First-principles data

HHoSe (space group P6̄m2, No. 187) was studied in r2SCAN, where its mean Bader basin volume V_Bader of Ho equals 14.6 Å³, its mean Bader basin volume V_Bader of H equals 7.3 Å³ and its mean Bader basin volume V_Bader of Se equals 26.8 Å³.